| Crystal | Case | Method | Remark | Minimum temperature of the ALD window, scanned from 50 to 400 °C [°C] |
|---|---|---|---|---|
| thermal ALD of Ru on Ru(0001) from Ru3(CO)12, then NH3, then H2 | doses: 10 Pa for 2 s then 100 Pa for 10 s then 100 Pa for 10 s, with 5 s purges | a mean-field microkinetic model on r2SCAN+rVV10//rev-vdW-DF2 (worse than guessing on published processes) | this model missed its lab check; the model has no sink for the precursor's carbon, so any that stays limits growth | 100 |